Simulation summary

DFT-r2SCAN gives a 2D sheet of ZrSn3S8 a mean electron mass of 0.37 m_e.
AM05 gives TiNbRu2 [P4/mmm] (remark: doubtful: it includes the strain energy of another functional's geometry) an energy of formation of -0.48 eV/atom.
PBE+U predicts that Mn2TiMoO7 [Cm] (on the lattice of Mn2GeMoO7) has a net moment of 0.91 μB/atom.
DFT-PBE predicts that InGa3P3As [Cm] has a volume of 22.9 Å³/atom.